We ran DD-r2SCANH on BaGa2O4 (space group #4) (on the lattice of SrGa2O4) and found that its calculated minimum direct band gap is 6.664 eV.
We ran r²SCAN on β-Al2TiO5 (space group #63) (-0.75% biaxial strain in the (100) plane) and found that its E_strain is 1.063 meV atom⁻¹ and its average in-plane normal stress (+ tensile, − compressive) is -2.271 GPa.
When delta′-Ti2N is calculated with AM05, the density of states N(E) averaged over approximately E_F ± 0.2 eV is 0.424 states/eV per atom.
We ran r²SCAN on Hf2RuN3 (space group #71) and found that its enthalpy of formation is -1.19 eV per atom.